First-principles data

Task: estimate the r²SCAN+rVV10 result for clean anatase TiO2(101) with adsorbed NH2 (molecular adsorbate, areal density 0.86 nm⁻²).
Answer: shortest N_ads–Ti_surf bond distance 2.23 angstrom and largest N-H bond length change, adsorbed minus free molecule -0.007 angstrom

Task: estimate the RPBE result for atomic N adsorbed on TiN(111), with a full layer of NH in the places of the next N (coverage 1.08 per nm²) (remark: an idealized termination; a bond of the surface opens).
Answer: shortest N_ads–Ti_surf bond distance 2.02 angstrom

Q: What does rev-vdW-DF2 give for N2* on Si-terminated C54-TiSi2(111)?
A: The smallest bond length between N of the adsorbate and Ti of the surface is 2.16 angstrom and the N–N bond length in the adsorbate is 1.12 angstrom.

Task: estimate the vdW-DF2 result for SiMe2(NMe2)2 adsorbed on bare Ti(0001) (molecular adsorbate, areal density 0.84 nm⁻²) (remark: at best metastable, as a reacted form is lower in r2SCAN+rVV10).
Answer: shortest N_ads–Ti_surf bond distance 2.43 angstrom